Relaxed structures from a DFT study of Hhfac adsorbed on Ir(100)

They can include metastable forms and reference structures, such as a clean host or a free molecule. Learned potentials proposed many of the starting structures, and made any amorphous part.

A slab (C5F6H2Ir125O2), relaxed in rev-vdW-DF2 with the first 75 atoms held:
140
Lattice="13.643 0 0 0 13.643 0 0 0 25" pbc="T T F"
Ir 0 0 6
Ir 2.729 0 6
Ir 5.457 0 6
Ir 8.186 0 6
Ir 10.914 0 6
Ir 0 2.729 6
Ir 2.729 2.729 6
Ir 5.457 2.729 6
Ir 8.186 2.729 6
Ir 10.914 2.729 6
Ir 0 5.457 6
Ir 2.729 5.457 6
Ir 5.457 5.457 6
Ir 8.186 5.457 6
Ir 10.914 5.457 6
Ir 0 8.186 6
Ir 2.729 8.186 6
Ir 5.457 8.186 6
Ir 8.186 8.186 6
Ir 10.914 8.186 6
Ir 0 10.914 6
Ir 2.729 10.914 6
Ir 5.457 10.914 6
Ir 8.186 10.914 6
Ir 10.914 10.914 6
Ir 1.364 1.364 7.929
Ir 4.093 1.364 7.929
Ir 6.822 1.364 7.929
Ir 9.55 1.364 7.929
Ir 12.279 1.364 7.929
Ir 1.364 4.093 7.929
Ir 4.093 4.093 7.929
Ir 6.822 4.093 7.929
Ir 9.55 4.093 7.929
Ir 12.279 4.093 7.929
Ir 1.364 6.822 7.929
Ir 4.093 6.822 7.929
Ir 6.822 6.822 7.929
Ir 9.55 6.822 7.929
Ir 12.279 6.822 7.929
Ir 1.364 9.55 7.929
Ir 4.093 9.55 7.929
Ir 6.822 9.55 7.929
Ir 9.55 9.55 7.929
Ir 12.279 9.55 7.929
Ir 1.364 12.279 7.929
Ir 4.093 12.279 7.929
Ir 6.822 12.279 7.929
Ir 9.55 12.279 7.929
Ir 12.279 12.279 7.929
Ir 0 0 9.859
Ir 2.729 0 9.859
Ir 5.457 0 9.859
Ir 8.186 0 9.859
Ir 10.914 0 9.859
Ir 0 2.729 9.859
Ir 2.729 2.729 9.859
Ir 5.457 2.729 9.859
Ir 8.186 2.729 9.859
Ir 10.914 2.729 9.859
Ir 0 5.457 9.859
Ir 2.729 5.457 9.859
Ir 5.457 5.457 9.859
Ir 8.186 5.457 9.859
Ir 10.914 5.457 9.859
Ir 0 8.186 9.859
Ir 2.729 8.186 9.859
Ir 5.457 8.186 9.859
Ir 8.186 8.186 9.859
Ir 10.914 8.186 9.859
Ir 0 10.914 9.859
Ir 2.729 10.914 9.859
Ir 5.457 10.914 9.859
Ir 8.186 10.914 9.859
Ir 10.914 10.914 9.859
Ir 1.359 1.365 11.8
Ir 4.091 1.365 11.816
Ir 6.818 1.365 11.835
Ir 9.553 1.363 11.809
Ir 12.282 1.364 11.802
Ir 1.362 4.101 11.798
Ir 4.108 4.084 11.822
Ir 6.815 4.069 11.843
Ir 9.535 4.082 11.818
Ir 12.279 4.102 11.801
Ir 1.363 6.825 11.809
Ir 4.09 6.822 11.804
Ir 6.822 6.819 11.803
Ir 9.553 6.82 11.805
Ir 12.28 6.824 11.81
Ir 6.822 9.549 11.804
Ir 9.554 9.547 11.803
Ir 12.281 9.55 11.809
Ir 1.364 9.551 11.809
Ir 4.09 9.551 11.805
Ir 1.364 12.276 11.805
Ir 4.108 12.289 11.822
Ir 6.826 12.284 11.836
Ir 9.546 12.279 11.812
Ir 12.279 12.276 11.806
Ir 13.641 0 13.624
Ir -0.001 2.73 13.623
Ir 2.696 2.741 13.615
Ir 10.942 2.736 13.617
Ir 0.001 5.457 13.627
Ir 2.727 5.462 13.628
Ir 5.453 5.483 13.631
Ir 8.189 5.48 13.628
Ir 10.915 5.459 13.628
Ir 0.001 8.187 13.628
Ir 2.729 8.187 13.627
Ir 5.457 8.187 13.625
Ir 8.187 8.186 13.625
Ir 10.915 8.186 13.628
Ir 0 10.917 13.629
Ir 2.729 10.912 13.627
Ir 5.454 10.89 13.626
Ir 8.194 10.891 13.626
Ir 10.915 10.91 13.627
Ir 2.699 13.64 13.619
Ir 10.932 13.64 13.62
Ir 5.413 2.774 13.702
Ir 8.239 2.78 13.686
Ir 8.234 13.626 13.721
Ir 5.393 13.614 13.765
C 6.687 0.035 15.68
C 8.018 0.669 15.676
C 5.442 0.806 15.713
O 8.01 2.107 15.747
O 5.53 2.188 15.69
H 7.012 2.36 15.913
H 6.653 12.681 16.122
F 10.211 0.657 16.632
F 3.199 0.889 16.555
C 8.963 0.166 16.771
C 4.421 0.355 16.764
F 9.034 12.46 16.784
F 4.295 12.653 16.808
F 8.506 0.562 17.987
F 4.835 0.766 17.989

A slab (C5F6H2Ir125O2), relaxed in rev-vdW-DF2 with the first 75 atoms held:
140
Lattice="13.643 0 0 0 13.643 0 0 0 25" pbc="T T F"
Ir 0 0 6
Ir 2.729 0 6
Ir 5.457 0 6
Ir 8.186 0 6
Ir 10.914 0 6
Ir 0 2.729 6
Ir 2.729 2.729 6
Ir 5.457 2.729 6
Ir 8.186 2.729 6
Ir 10.914 2.729 6
Ir 0 5.457 6
Ir 2.729 5.457 6
Ir 5.457 5.457 6
Ir 8.186 5.457 6
Ir 10.914 5.457 6
Ir 0 8.186 6
Ir 2.729 8.186 6
Ir 5.457 8.186 6
Ir 8.186 8.186 6
Ir 10.914 8.186 6
Ir 0 10.914 6
Ir 2.729 10.914 6
Ir 5.457 10.914 6
Ir 8.186 10.914 6
Ir 10.914 10.914 6
Ir 1.364 1.364 7.929
Ir 4.093 1.364 7.929
Ir 6.822 1.364 7.929
Ir 9.55 1.364 7.929
Ir 12.279 1.364 7.929
Ir 1.364 4.093 7.929
Ir 4.093 4.093 7.929
Ir 6.822 4.093 7.929
Ir 9.55 4.093 7.929
Ir 12.279 4.093 7.929
Ir 1.364 6.822 7.929
Ir 4.093 6.822 7.929
Ir 6.822 6.822 7.929
Ir 9.55 6.822 7.929
Ir 12.279 6.822 7.929
Ir 1.364 9.55 7.929
Ir 4.093 9.55 7.929
Ir 6.822 9.55 7.929
Ir 9.55 9.55 7.929
Ir 12.279 9.55 7.929
Ir 1.364 12.279 7.929
Ir 4.093 12.279 7.929
Ir 6.822 12.279 7.929
Ir 9.55 12.279 7.929
Ir 12.279 12.279 7.929
Ir 0 0 9.859
Ir 2.729 0 9.859
Ir 5.457 0 9.859
Ir 8.186 0 9.859
Ir 10.914 0 9.859
Ir 0 2.729 9.859
Ir 2.729 2.729 9.859
Ir 5.457 2.729 9.859
Ir 8.186 2.729 9.859
Ir 10.914 2.729 9.859
Ir 0 5.457 9.859
Ir 2.729 5.457 9.859
Ir 5.457 5.457 9.859
Ir 8.186 5.457 9.859
Ir 10.914 5.457 9.859
Ir 0 8.186 9.859
Ir 2.729 8.186 9.859
Ir 5.457 8.186 9.859
Ir 8.186 8.186 9.859
Ir 10.914 8.186 9.859
Ir 0 10.914 9.859
Ir 2.729 10.914 9.859
Ir 5.457 10.914 9.859
Ir 8.186 10.914 9.859
Ir 10.914 10.914 9.859
Ir 9.572 1.34 11.849
Ir 1.384 1.387 11.793
Ir 4.086 1.358 11.831
Ir 6.824 1.366 11.808
Ir 12.271 1.377 11.803
Ir 1.369 4.101 11.806
Ir 4.096 4.09 11.811
Ir 6.823 4.091 11.81
Ir 9.547 4.087 11.811
Ir 12.275 4.1 11.804
Ir 1.364 6.822 11.808
Ir 4.097 6.826 11.808
Ir 6.822 6.821 11.81
Ir 9.546 6.823 11.808
Ir 12.277 6.814 11.807
Ir 1.373 9.546 11.819
Ir 6.819 9.543 11.802
Ir 12.272 9.539 11.794
Ir 4.073 9.572 11.836
Ir 9.563 9.567 11.834
Ir 1.37 12.262 11.797
Ir 4.084 12.287 11.83
Ir 6.816 12.281 11.809
Ir 9.546 12.279 11.821
Ir 12.266 12.282 11.795
Ir 0.023 0.04 13.577
Ir 5.462 0.001 13.639
Ir 2.728 2.738 13.634
Ir 5.46 2.725 13.631
Ir 8.183 2.726 13.634
Ir 10.922 2.74 13.635
Ir 0.002 2.752 13.617
Ir 0.002 5.461 13.629
Ir 2.732 5.456 13.628
Ir 5.457 5.457 13.628
Ir 8.186 5.457 13.629
Ir 10.912 5.456 13.629
Ir -0.001 8.179 13.628
Ir 2.727 8.166 13.633
Ir 5.459 8.187 13.631
Ir 8.182 8.187 13.631
Ir 10.916 8.171 13.626
Ir 5.475 10.914 13.631
Ir 8.169 10.912 13.631
Ir 8.17 13.641 13.639
Ir 10.945 0.032 13.703
Ir 2.736 10.873 13.694
Ir 10.903 10.871 13.686
Ir 13.601 10.898 13.655
Ir 2.672 13.638 13.72
O 11.575 12.203 15.232
C 12.967 11.827 15.454
C 0.246 13.041 15.553
C 1.786 12.96 15.599
O 2.355 11.624 15.727
H 13.502 0.179 16.227
H 1.751 11.034 16.242
F 11.966 9.973 16.645
C 12.864 10.961 16.729
C 2.341 0.111 16.793
F 3.686 0.114 16.834
F 1.912 1.393 16.779
F 0.434 10.35 17.033
F 12.555 11.72 17.8
F 1.905 13.194 17.96

A slab (C5F6H2Ir125O2), relaxed in rev-vdW-DF2 with the first 75 atoms held:
140
Lattice="13.643 0 0 0 13.643 0 0 0 25" pbc="T T F"
Ir 0 0 6
Ir 2.729 0 6
Ir 5.457 0 6
Ir 8.186 0 6
Ir 10.914 0 6
Ir 0 2.729 6
Ir 2.729 2.729 6
Ir 5.457 2.729 6
Ir 8.186 2.729 6
Ir 10.914 2.729 6
Ir 0 5.457 6
Ir 2.729 5.457 6
Ir 5.457 5.457 6
Ir 8.186 5.457 6
Ir 10.914 5.457 6
Ir 0 8.186 6
Ir 2.729 8.186 6
Ir 5.457 8.186 6
Ir 8.186 8.186 6
Ir 10.914 8.186 6
Ir 0 10.914 6
Ir 2.729 10.914 6
Ir 5.457 10.914 6
Ir 8.186 10.914 6
Ir 10.914 10.914 6
Ir 1.364 1.364 7.929
Ir 4.093 1.364 7.929
Ir 6.822 1.364 7.929
Ir 9.55 1.364 7.929
Ir 12.279 1.364 7.929
Ir 1.364 4.093 7.929
Ir 4.093 4.093 7.929
Ir 6.822 4.093 7.929
Ir 9.55 4.093 7.929
Ir 12.279 4.093 7.929
Ir 1.364 6.822 7.929
Ir 4.093 6.822 7.929
Ir 6.822 6.822 7.929
Ir 9.55 6.822 7.929
Ir 12.279 6.822 7.929
Ir 1.364 9.55 7.929
Ir 4.093 9.55 7.929
Ir 6.822 9.55 7.929
Ir 9.55 9.55 7.929
Ir 12.279 9.55 7.929
Ir 1.364 12.279 7.929
Ir 4.093 12.279 7.929
Ir 6.822 12.279 7.929
Ir 9.55 12.279 7.929
Ir 12.279 12.279 7.929
Ir 0 0 9.859
Ir 2.729 0 9.859
Ir 5.457 0 9.859
Ir 8.186 0 9.859
Ir 10.914 0 9.859
Ir 0 2.729 9.859
Ir 2.729 2.729 9.859
Ir 5.457 2.729 9.859
Ir 8.186 2.729 9.859
Ir 10.914 2.729 9.859
Ir 0 5.457 9.859
Ir 2.729 5.457 9.859
Ir 5.457 5.457 9.859
Ir 8.186 5.457 9.859
Ir 10.914 5.457 9.859
Ir 0 8.186 9.859
Ir 2.729 8.186 9.859
Ir 5.457 8.186 9.859
Ir 8.186 8.186 9.859
Ir 10.914 8.186 9.859
Ir 0 10.914 9.859
Ir 2.729 10.914 9.859
Ir 5.457 10.914 9.859
Ir 8.186 10.914 9.859
Ir 10.914 10.914 9.859
Ir 1.364 1.368 11.808
Ir 4.097 1.375 11.801
Ir 6.827 1.369 11.8
Ir 9.556 1.37 11.807
Ir 12.293 1.35 11.827
Ir 1.363 4.094 11.808
Ir 4.094 4.097 11.804
Ir 6.828 4.097 11.807
Ir 9.55 4.094 11.812
Ir 12.273 4.094 11.806
Ir 1.361 6.819 11.802
Ir 4.091 6.818 11.803
Ir 6.823 6.827 11.802
Ir 9.551 6.822 11.809
Ir 12.275 6.821 11.807
Ir 9.544 9.548 11.805
Ir 12.273 9.549 11.801
Ir 1.377 9.561 11.817
Ir 4.092 9.552 11.825
Ir 6.802 9.574 11.84
Ir 1.364 12.277 11.822
Ir 4.095 12.271 11.819
Ir 6.812 12.265 11.825
Ir 9.551 12.282 11.805
Ir 12.287 12.29 11.821
Ir 5.474 0.039 13.613
Ir 8.19 0.005 13.624
Ir 10.896 0 13.635
Ir 0.001 2.741 13.625
Ir 2.728 2.733 13.623
Ir 5.46 2.744 13.623
Ir 8.186 2.729 13.629
Ir 10.917 2.731 13.631
Ir 0 5.459 13.626
Ir 2.728 5.454 13.625
Ir 5.457 5.457 13.625
Ir 8.184 5.464 13.628
Ir 10.915 5.457 13.628
Ir 2.721 8.154 13.621
Ir 5.464 8.159 13.626
Ir 8.186 8.185 13.63
Ir 10.912 8.188 13.627
Ir 13.639 8.178 13.623
Ir 8.207 10.916 13.636
Ir 10.907 10.914 13.626
Ir 13.61 10.89 13.613
Ir 2.76 0.012 13.664
Ir 13.616 0.003 13.688
Ir 5.475 10.933 13.713
Ir 2.651 10.857 13.801
O 4.884 11.325 15.627
C 2.33 13.265 15.663
C 3.603 10.93 15.768
C 2.419 11.775 15.754
O 0.908 13.593 15.857
H 0.859 0.917 16.034
H 1.559 11.334 16.271
F 4.434 8.788 16.498
F 4.426 0.316 16.624
F 2.29 9.142 16.746
C 3.507 9.737 16.743
C 3.095 0.37 16.769
F 2.724 1.685 16.797
F 3.732 10.2 17.998
F 2.791 13.498 17.986
